{"compound": "Na3H2I", "space_group": "No. 71", "method": "PBEsol", "bulk modulus [GPa]": 20}
{"compound": "AgInSeTe", "space_group": "R3m", "method": "PBEsol", "energy of formation [eV per atom]": -0.2}
{"compound": "Y2RuCoSi2", "space_group": "No. 115", "system": "neutral Si-on-Co antisite (SiCo), 24-atom supercell", "method": "HSE06", "density of states within about 0.4 eV of the Fermi level [states/eV per atom]": 0.457}
{"compound": "BaCu2InSe3S", "space_group": "Cm", "method": "r2SCAN", "mean distance from S to its 3 nearest neighbours [Å]": 2.426, "mean distance from Se to its 3 nearest neighbours [Å]": 2.551}
{"compound": "barium hexafluorostannate (BaSnF6)", "space_group": "No. 225", "system": "(001) facet, 13.6 Å thin film", "method": "HSE06", "calculated band gap [eV]": 7.5}
{"compound": "Au5Ag4In2(100) surface", "space_group": "No. 55", "system": "10.5 Å thin film", "method": "PBEsol", "work function [eV]": 4.7}
{"compound": "wurtzite cadmium sulphide", "space_group": "No. 186", "experiment": "band gap = 2.4 eV (greenockite)", "method": "HSE06", "calculated widest gap near the Fermi level [eV]": 2.214, "calculated gap between filled and empty levels [eV]": 2.214}
{"compound": "HfTaS2Se2", "space_group": "No. 10", "method": "r2SCAN+D3(BJ)", "volume [Å³ per atom]": 22}
{"compound": "CoPt3Ni3", "system": "(010) film, about 7 Å thick (on the ordered crystal's own axes), with Ru for the outermost Pt", "method": "BLYP", "calculated band gap [eV]": 0.0}
{"compound": "Mg4Au3Cu", "space_group": "R-3m", "system": "(11-20) surface, 4.6 Å film", "method": "PBEsol", "surface energy [J/m²]": 1.0}
{"compound": "Tl2HgBr4(001) surface", "space_group": "No. 12", "system": "22.2 Å thin film", "method": "BEEF-vdW", "ionization potential [eV]": 6.1}
{"compound": "CsMnVCl6", "space_group": "No. 149", "system": "neutral Cs interstitial (Cs_i), 27-atom supercell", "method": "vdW-DF2", "density of states within about 0.4 eV of the Fermi level [states/eV per atom]": 0.332, "spin polarisation near the Fermi level [%]": 100, "net spin moment of the cell [μB]": 22, "largest spin moment on one atom [μB]": 4.514}
{"compound": "CaPtAs(11-20) surface", "space_group": "No. 187", "system": "6.3 Å thin film", "method": "MVS", "work function [eV]": 4.1}
{"compound": "ZrSn2O6", "space_group": "No. 162", "system": "neutral vacancy on the O sublattice (VO), 27-atom supercell", "method": "TASK", "calculated widest gap near the Fermi level [eV]": 2.794, "calculated gap between filled and empty levels [eV]": 2.794}
{"compound": "LaPd2Ge", "space_group": "No. 62", "method": "rev-vdW-DF2", "density of states within about 0.4 eV of the Fermi level [states/eV per atom]": 0.422}
{"compound": "Lu12AsPS8", "space_group": "No. 38", "method": "HSE06", "density of states within about 0.4 eV of the Fermi level [states/eV per atom]": 0.403}